DFT results

compound; space group; functional; result; expt.
orthorhombic Sc2FeAlSi; Imm2; r²SCAN; "crystal density 3.83 g/cm^3; atomisation energy per atom 4.63 eV per atom; DOS(E_F) 0.57 per eV per atom"; -
B2 PdAl; Pm-3m; PBE; "crystal density 7.61 g/cm^3; formation energy with respect to competing phases 39 meV/atom; atomisation energy per atom 4.44 eV per atom; DOS(E_F) 0.32 per eV per atom"; density = 7.812 g/cm³ (cubic, phase stable above 1128 K, X-ray)